The (11-20) surface of Ga3Al2P4As [R3m] (7.9 Å film) was studied in r2SCAN+D3(BJ)-ATM, where its electron affinity equals 4.14 eV. Within PBE, the point defect Fe_Co× in Fe4Co [I4/m] (simulation box of 25 atoms) is found to have a mean outward shift of the defect site's first shell of neighbours of 0.006 Å and a largest shift of a host atom of 0.006 Å. A two-dimensional (2D) nanosheet of Ga2TeSe [R3m] (2 ML) was studied in LDA (remark: doubtful), where its ionization potential equals 4.94 eV. GeSc2TiO6 [R3] was studied in RPBE (remark: doubtful: it includes the strain energy of another functional's geometry), where its formation energy equals -2.62 eV per atom. The point defect Sb_Ge in a sheet of GeTiO3 (substituted fraction x = 1/6) was studied in PBEsol, where its substitution energy equals 0.90 eV. F substituting for O (site 5 of 6) in Zn3InGaO6 [R3m] (5.56% F) was studied in PBEsol, where its theoretical widest gap near the Fermi level equals 0.700 eV and its theoretical gap between filled and empty levels equals 0.000 eV. Experimentally, Zn3InGaO6 (amorphous) has an optical gap of 2.95 eV (298 K, nominal target composition, film Zn content differs, Tauc plot). The (001) surface of rock-salt InAs [Fm-3m] (11.3 Å film) was studied in PW91, where its work function equals 4.51 eV. Experimentally, InAs (F-43m) has a work function of 4.55 eV (300 K, photoelectric emission). Within PBEsol, In2AlNSb2 [P3m1] is found to have a theoretical band gap of 0.00 eV. Within PBEsol, a (100) slab of SrAuSi3 [I4mm] (thickness t = 8.8 Å) (remark: doubtful) is found to have a density of states within about 0.2 eV of the Fermi level of 0.285 states/eV per atom. The point defect Mg_Li (site 2 of 3) in Li6O2ClBr [P4/mmm] (substituted fraction x = 1/18) was studied in PBEsol, where its net spin moment of the cell equals 1 μB and its largest spin moment on one atom equals 0.045 μB. Within PBE, a (11-20) slab of Sc2CO [P-6m2] (thickness t = 7.5 Å) is found to have an ionization potential of 2.80 eV. The (100) surface of LuNi2B2C [I4/mmm] (5.1 Å film) was studied in PBEsol (remark: doubtful: it includes the strain energy of another functional's geometry), where its surface energy equals 2.81 J/m². The point defect P_Al× (next to 3 As and 1 P) in Al2PAs [R3m] (simulation box of 64 atoms) was studied in PBE, where its mean outward shift of the defect site's first shell of neighbours equals 0.058 Å and its largest shift of a host atom equals 0.121 Å. The point defect Ti_Ga (site 1 of 2) in defect chalcopyrite HgGa2Se4 (x_Ti = 25%) was studied in LDA, where its net spin moment of the cell equals 0.910 μB and its largest spin moment on one atom equals 0.599 μB. Within PBE+D3(BJ), a two-dimensional (2D) nanosheet of HfSSe [P2/m] (2 ML) is found to have a mean distance to the nearest neighbour of 2.586 Å, a height between the outermost atoms of 9.248 Å and a mean spacing of the layers of 5.987 Å. The point defect V_P× (site 2 of 5) in Ta2Nb4AsP5 [Cm] (simulation box of 36 atoms) was studied in r²SCAN, where its mean outward shift of the defect site's first shell of neighbours equals 0.019 Å and its largest shift of a host atom equals 0.056 Å. Within revPBE, a (010) slab of Sb4Se3Te3 [C2/m] (thickness t = 4.2 Å) (remark: doubtful: it includes the strain energy of another functional's geometry) is found to have a surface energy of 0.02 J/m². Within r²SCAN, a vanadium-for-Ti substitution (site 1 of 2) in Zr4Ti4N5 [P-4m2] (substituted fraction x = 1/8) is found to have a lattice constant a of 4.414 Å, a lattice constant c of 9.038 Å, a mean distance from the doped site to its 3 nearest neighbours of 2.192 Å and a change in volume per atom of -0.162 %. The (100) surface of PdNiGe [Pmn21] (7.8 Å film) was studied in PBEsol, where its work function equals 4.86 eV. Within PBEsol, a (110) slab of Fe3Co2Al [P4/mmm] (thickness t = 3.9 Å) is found to have a surface energy of 2.34 J/m². The (100) surface of K4IrO4 [I4/m] (11.7 Å film) was studied in PW91, where its net magnetic moment equals 0.33 μB per atom. Within PBE, a two-dimensional (2D) nanosheet of MoW3S8 (remark: doubtful: it includes the strain energy of another functional's geometry) is found to have a formation energy of -0.85 eV per atom. Within PBE, CdMnTe2 [P3m1] (remark: not the ground state) is found to have a net magnetic moment of 1.25 μB per atom. Within PET-OMat-S (machine-learned potential), Hf4Zr2CN5 [Cm] is found to have a shear modulus (Hill average) of 143.7 GPa, a Young's modulus (Hill average) of 360.1 GPa, a highest zone-centre vibration of the computed cell of 603.8 cm⁻¹, an energy of mixing from Hf2ZrN3 and Hf2ZrC3 in the C2/m structure of -26.57 meV/atom, a Poisson's ratio (Hill average) of 0.253 and a longitudinal speed of sound in a polycrystal of 6.198 km/s. A (100) slab of WMoGe2Si2 [C2/m] (thickness t = 8.0 Å) was studied in WC (remark: doubtful: it includes the strain energy of another functional's geometry), where its surface energy equals 2.01 J/m². Within PBEsol, the (111) surface of L12 TaCo3 [Pm-3m] (6.2 Å film) is found to have a density of states within about 0.2 eV of the Fermi level of 1.688 states/eV per atom. The point defect V_Hf× (4-fold site) in HfGe2N4 [R3m] (28-atom cell, μ_i = μ_i(pure element)) was studied in WC (remark: doubtful: it includes the strain energy of another functional's geometry), where its formation energy equals 11.83 eV. A (010) slab of Ti2CoCu [P21/m] (thickness t = 4.5 Å) was studied in r²SCAN, where its work function equals 3.74 eV. Within PET-MAD-S 1.6 (machine-learned potential), Pd2GeSi [P21] is found to have a lowest optical phonon at the zone centre (negative if imaginary) of 64.08 cm⁻¹. A (110) slab of YPbPS [P4/mmm] (thickness t = 8.6 Å) was studied in PBEsol, where its surface energy equals 0.56 J/m². Within PBE+D3(BJ), a sheet of Hf2ZrS6 [C2/m] (1 layer) is found to have an ionization potential of 6.37 eV. Within PBEsol, the (100) surface of TaNbN2 [Imm2] (4.4 Å film) is found to have a work function of 4.05 eV.